Q: What does r2SCAN give for LaC2 [C2/m]?
A: The density of states within about 0.2 eV of the Fermi level is 0.129 states/eV per atom, the shear modulus (Hill average) is 37.80 GPa, the Young's modulus (Hill average) is 100.2 GPa, the Poisson's ratio (Hill average) is 0.326, the longitudinal speed of sound in a polycrystal is 5.041 km/s and the transverse speed of sound in a polycrystal is 2.564 km/s.